Relaxed structures from a DFT study of an extra Cl atom in amorphous W2N

They can include metastable forms, forms that only their symmetry keeps from distorting, and reference structures, such as a clean host or a free molecule. Many lattices were held, and may come from another functional. Learned potentials proposed many of the starting structures, and made any amorphous part.

A cell of the glass with one added Cl atom (1 Cl, 36 N and 72 W atoms), relaxed in r2SCAN:
109
Lattice="11.3429 0.0958 0.1849 0.0939 11.2047 -0.1757 0.1806 -0.1729 11.2109" pbc="T T T"
N 9.075 7.557 0.23
W 5.31 9.281 0.172
W 10.542 6.115 0.338
W 10.393 3.018 0.495
W 7.647 6.125 0.482
W 0.731 8.729 0.543
W 11.006 0.302 0.581
W 1.735 2.006 0.673
W 2.114 6.317 0.699
W 4.552 1.084 0.836
W 3.621 3.946 0.902
W 4.969 6.529 0.893
N 10.393 9.65 1.125
W 7.834 2.373 1.289
N 8.946 0.55 1.351
N 7.118 9.48 1.393
N 6.445 0.908 1.652
N 4.141 10.453 1.659
W 0.979 4.354 1.907
W 8.818 8.404 2.012
W 3.322 8.497 1.963
N 1.526 7.802 2.14
W 9.302 5.047 2.343
N 9.464 2.973 2.359
W 2.086 11.117 2.357
W 6.414 4.928 2.591
W 7.814 10.96 2.622
W 5.632 2.543 2.783
W 11.233 6.927 2.907
W 6.343 8.136 2.854
W 10.554 10.593 2.872
W 11.368 2.206 3.075
W 2.969 2.57 3.074
W 3.31 5.417 3.12
N 5.13 6.411 3.082
N 1.247 5.624 3.625
N 10.106 8.511 3.564
N 0.763 10.11 3.672
W 4.436 10.014 3.768
N 7.99 5.2 3.92
N 1.711 1.307 4.028
W 8.25 3.105 4.118
Cl 6.076 0.507 4.336
N 9.117 10.975 4.261
W 8.936 6.944 4.429
N 6.237 3.496 4.477
N 2.773 3.991 4.559
W 10.945 4.918 4.701
W 4.248 7.396 4.737
W 2.086 9.332 4.718
N 10.423 2.988 4.758
N 5.777 8.812 4.77
N 2.334 7.507 5.316
W 1.11 2.839 5.393
W 3.015 0.502 5.484
W 9.881 1.221 5.486
W 4.497 3.544 5.488
W 9.087 9.379 5.501
W 6.808 5.159 5.56
N 8.044 2.014 5.775
W 2.235 5.569 5.776
N 10.055 7.543 5.946
W 6.717 7.659 6.184
N 0.268 1.267 6.351
N 2.98 2.356 6.369
W 5.58 10.333 6.387
N 7.57 10.274 6.365
N 9.935 5.034 6.465
N 10.519 10.216 6.746
W 1.121 10.746 6.928
W 8.611 3.537 6.984
W 4.6 5.928 7.053
W 4.695 1.556 7.259
N 1.034 6.617 7.303
W 2.516 8.124 7.292
W 0.175 4.647 7.441
W 8.847 6.565 7.401
W 11.059 8.339 7.382
W 7.645 0.943 7.481
W 2.911 3.663 7.901
W 10.529 2.106 8.066
N 7.78 4.961 8.201
W 7.748 9.323 8.201
W 3.388 10.753 8.242
W 6.132 3.614 8.263
N 0.976 3.026 8.439
W 5.153 8.733 8.4
W 10.037 10.783 8.808
N 4.556 6.855 8.889
W 6.614 6.373 9.071
W 5.898 0.474 9.436
W 1.247 1.18 9.43
W 1.124 6.783 9.367
W 1.103 9.539 9.355
W 9.743 7.839 9.545
N 6.412 9.747 9.695
W 8.276 1.921 9.832
W 8.838 4.516 9.815
W 4.05 5.133 9.799
W 3.815 2.164 9.876
N 8.877 9.586 9.982
N 10.347 1.375 10.144
W 1.422 4.094 10.213
W 3.339 7.933 10.245
N 10.759 4.299 10.337
N 6.499 7.324 10.88
W 2.942 10.597 10.922
W 6.155 3.709 10.963
W 7.735 10.825 11.086

A cell of the glass after its guest was taken out (36 N and 72 W atoms), relaxed in r2SCAN:
108
Lattice="11.3429 0.0958 0.1849 0.0939 11.2047 -0.1757 0.1806 -0.1729 11.2109" pbc="T T T"
W 5.327 9.285 0.143
N 9.034 7.533 0.181
W 10.516 6.125 0.355
W 10.324 2.979 0.543
W 7.595 6.091 0.514
W 0.773 8.777 0.535
W 11.022 0.311 0.617
W 1.72 2.03 0.66
W 2.11 6.366 0.655
W 3.546 4.009 0.852
W 4.939 6.537 0.901
W 4.583 1.312 1.004
N 10.401 9.638 1.149
N 7.2 9.436 1.335
N 8.898 0.525 1.448
W 7.666 2.345 1.399
N 4.1 10.497 1.543
N 6.379 0.845 1.771
W 0.952 4.37 1.911
W 8.839 8.326 1.985
W 3.336 8.543 1.986
N 1.544 7.809 2.14
W 2.124 11.123 2.298
N 9.37 2.978 2.362
W 9.197 5.051 2.362
W 6.061 4.42 2.744
W 7.654 10.889 2.745
W 6.385 8.212 2.827
W 11.247 6.937 2.876
W 10.538 10.581 2.894
N 5.265 6.368 2.962
W 11.398 2.232 3.113
W 3.146 2.602 3.063
W 3.349 5.473 3.11
W 5.653 1.547 3.643
N 1.235 5.637 3.633
N 10.089 8.469 3.568
N 0.794 10.12 3.648
W 4.703 10.178 3.659
N 7.79 5.142 3.834
N 1.775 1.345 3.948
W 8.233 3.058 4.143
N 9.076 10.982 4.249
W 8.9 6.877 4.401
N 6.253 3.285 4.502
N 2.783 4.038 4.52
W 4.238 7.458 4.646
W 10.928 4.897 4.664
W 2.175 9.479 4.729
N 10.418 2.951 4.781
N 5.784 8.821 4.76
W 3.231 0.603 5.29
N 2.369 7.606 5.275
W 1.146 2.854 5.36
W 9.024 9.322 5.441
W 9.924 1.172 5.548
W 4.484 3.604 5.458
W 6.767 5.08 5.562
W 2.238 5.635 5.724
N 8.114 1.992 5.822
N 10.021 7.536 5.926
W 6.705 7.629 6.181
N 3.033 2.401 6.346
W 5.666 10.359 6.304
N 0.336 1.313 6.375
N 9.941 5.051 6.446
N 7.636 10.394 6.403
N 10.457 10.303 6.73
W 1.127 10.748 6.88
W 8.65 3.562 7.002
W 4.609 5.972 7.029
W 4.756 1.566 7.213
N 1.025 6.666 7.268
W 2.514 8.146 7.264
W 11.026 8.399 7.328
W 0.201 4.694 7.395
W 8.827 6.573 7.376
W 7.595 1.018 7.51
W 2.906 3.686 7.877
W 10.536 2.134 8.094
W 6.13 3.634 8.226
N 7.797 4.963 8.224
W 7.758 9.356 8.182
W 3.385 10.832 8.183
W 5.116 8.752 8.324
N 0.968 3.076 8.438
W 10.048 10.812 8.791
N 4.579 6.874 8.882
W 6.617 6.385 9.059
W 1.087 6.81 9.334
W 1.124 9.579 9.322
W 1.318 1.239 9.423
W 5.842 0.397 9.479
W 9.766 7.843 9.526
N 6.406 9.694 9.676
W 3.842 2.21 9.847
W 4.041 5.15 9.754
W 8.254 1.901 9.923
W 8.803 4.501 9.857
N 8.906 9.591 9.968
N 10.302 1.387 10.152
W 1.376 4.141 10.208
W 3.334 7.95 10.21
N 10.71 4.266 10.407
N 6.478 7.304 10.874
W 3.035 10.667 10.887
W 6.153 3.733 10.972
W 7.823 10.767 11.131

A cell of the glass after its guest was taken out (36 N and 72 W atoms), relaxed in r2SCAN:
108
Lattice="11.3429 0.0958 0.1849 0.0939 11.2047 -0.1757 0.1806 -0.1729 11.2109" pbc="T T T"
W 5.337 9.269 0.101
N 9.068 7.574 0.185
W 10.525 6.14 0.326
W 11.07 0.4 0.418
W 7.611 6.165 0.443
N 8.971 1.145 0.543
W 10.241 2.961 0.539
W 0.746 8.888 0.541
W 1.769 2.051 0.619
W 2.103 6.383 0.653
W 3.623 3.998 0.85
W 4.948 6.512 0.895
N 10.358 9.862 1.096
N 7.144 9.538 1.275
W 4.748 1.267 1.435
N 4.071 10.511 1.497
W 7.501 1.987 1.674
W 0.923 4.377 1.876
W 8.813 8.47 1.925
W 3.324 8.562 1.909
N 1.528 7.823 2.099
W 9.175 5.023 2.313
W 2.106 11.141 2.285
N 9.304 2.939 2.385
W 6.022 4.427 2.674
W 6.33 8.187 2.707
W 11.204 6.975 2.825
W 7.475 10.855 2.817
N 5.225 6.338 2.946
W 10.557 10.624 2.904
W 3.011 2.657 3.031
W 11.339 2.22 3.061
W 3.27 5.464 3.073
N 10.041 8.518 3.516
N 1.183 5.669 3.591
N 0.809 10.122 3.604
W 4.651 10.204 3.624
N 7.756 5.199 3.777
N 1.754 1.355 3.944
W 5.575 1.686 3.863
W 8.129 3.128 4.121
N 9.027 10.969 4.172
W 8.872 6.908 4.32
N 6.327 11.164 4.354
N 2.702 4.049 4.537
N 6.15 3.488 4.551
W 10.873 4.96 4.645
W 4.288 7.333 4.637
N 5.729 8.728 4.639
W 2.182 9.419 4.635
N 10.388 3.001 4.736
W 1.067 2.852 5.319
N 2.424 7.602 5.267
W 3.104 0.554 5.355
W 9.841 1.213 5.424
W 9.082 9.319 5.403
W 4.387 3.673 5.506
W 6.772 5.213 5.541
W 2.183 5.638 5.732
N 8.049 2.026 5.798
N 10.029 7.469 5.846
W 6.7 7.72 6.144
N 0.287 1.225 6.222
N 2.959 2.395 6.344
W 5.782 10.531 6.274
N 7.786 10.415 6.437
N 9.962 5.012 6.461
N 10.513 10.215 6.704
W 1.137 10.725 6.844
W 8.613 3.552 6.984
W 4.546 5.986 7.041
W 4.696 1.602 7.233
N 1.028 6.668 7.248
W 8.822 6.523 7.298
W 2.528 8.145 7.266
W 11.004 8.329 7.291
W 0.228 4.697 7.396
W 7.666 1.038 7.555
W 2.963 3.669 7.941
W 10.65 2.117 7.951
N 7.801 4.936 8.237
W 7.806 9.357 8.171
W 3.428 10.736 8.152
W 5.151 8.712 8.261
N 1.01 3.09 8.426
W 6.183 3.564 8.393
W 10.116 10.793 8.713
N 4.628 6.869 8.915
W 6.657 6.403 8.999
W 1.439 1.232 9.323
W 1.13 6.832 9.337
W 1.137 9.551 9.308
W 5.865 0.339 9.473
W 9.76 7.795 9.482
N 6.456 9.62 9.654
W 8.844 4.515 9.85
W 4.099 5.129 9.769
N 10.567 1.404 9.904
W 8.425 1.893 9.926
W 3.965 2.179 9.942
N 8.987 9.582 9.912
W 1.399 4.119 10.221
W 3.337 7.964 10.181
N 10.736 4.261 10.413
N 6.476 7.307 10.825
W 3.094 10.672 10.857
W 7.825 10.78 11.01
W 6.313 3.485 11.153

A cell of the glass with one added Cl atom (1 Cl, 36 N and 72 W atoms), relaxed in r2SCAN:
109
Lattice="11.3429 0.0958 0.1849 0.0939 11.2047 -0.1757 0.1806 -0.1729 11.2109" pbc="T T T"
W 5.253 9.275 0.067
W 10.482 6.097 0.321
N 9.021 7.566 0.271
W 7.621 6.093 0.44
W 10.335 3.029 0.499
W 0.818 8.802 0.523
W 11.028 0.293 0.567
W 1.739 1.984 0.598
W 2.053 6.319 0.618
W 3.519 3.945 0.734
W 4.922 6.376 0.73
W 4.653 1.226 1.035
N 10.436 9.628 1.15
N 8.961 0.514 1.382
W 7.707 2.225 1.46
N 4.139 10.41 1.552
N 6.479 0.645 1.753
W 0.956 4.324 1.855
W 3.337 8.424 2.016
W 8.908 8.47 2.048
N 1.528 7.803 2.1
Cl 6.544 8.835 2.2
W 5.874 4.064 2.318
W 9.182 4.993 2.308
W 2.157 11.072 2.263
N 9.424 2.922 2.35
W 0.066 2.09 2.846
N 4.695 6.932 2.758
W 11.262 6.878 2.838
W 7.92 10.828 2.76
W 10.66 10.599 2.881
W 3.148 2.562 2.996
W 3.318 5.384 2.984
W 6.71 6.447 3.03
N 10.18 8.429 3.545
N 1.298 5.607 3.558
W 5.712 1.617 3.689
N 0.869 10.088 3.659
W 4.63 10.12 3.708
N 1.785 1.312 3.908
N 8.089 5.206 4.008
W 8.245 3.07 4.114
N 6.399 11.076 4.155
N 6.241 3.457 4.327
N 9.262 10.981 4.303
N 2.816 4.01 4.462
W 9.119 6.862 4.504
W 11.019 4.881 4.612
N 10.457 2.958 4.708
W 4.113 7.46 4.653
W 2.195 9.481 4.827
N 5.551 8.835 4.902
W 3.171 0.569 5.268
W 1.164 2.812 5.292
N 2.238 7.566 5.329
W 4.524 3.619 5.397
W 9.034 9.343 5.439
W 9.917 1.27 5.543
W 6.786 5.18 5.513
W 2.17 5.588 5.646
N 8.058 2.041 5.794
N 10.087 7.675 6.004
W 6.633 7.721 6.098
W 5.85 10.517 6.244
N 3.055 2.4 6.262
N 9.908 5.141 6.322
N 0.311 1.353 6.385
N 7.855 10.495 6.503
N 10.454 10.262 6.849
W 8.648 3.617 6.942
W 1.055 10.797 6.888
W 4.568 5.946 6.963
W 4.732 1.588 7.168
N 1 6.632 7.334
W 2.59 8.007 7.317
W 8.818 6.635 7.358
W 7.693 1.088 7.533
W 11.494 4.81 7.514
W 11.071 8.401 7.49
W 2.885 3.657 7.804
W 3.45 10.607 7.87
W 10.461 2.174 8.093
N 7.711 5.035 8.123
W 6.15 3.62 8.191
W 7.751 9.349 8.169
N 0.94 3.076 8.358
W 5.19 8.815 8.408
N 4.193 7.039 8.636
W 10.03 10.805 8.87
W 6.522 6.39 9.055
W 1.202 9.598 9.315
W 5.862 0.499 9.401
W 1.27 1.182 9.374
W 1.036 6.819 9.398
W 9.67 7.789 9.56
W 8.833 4.578 9.724
W 3.977 5.199 9.656
N 6.439 9.787 9.693
W 3.876 2.228 9.79
W 8.258 1.942 9.96
N 8.899 9.57 9.999
W 1.396 4.085 10.14
N 10.371 1.387 10.157
N 10.729 4.291 10.335
W 3.347 7.938 10.273
W 6.199 3.605 10.809
W 3.109 10.698 10.761
N 6.496 7.337 10.906
W 7.794 10.83 11.081
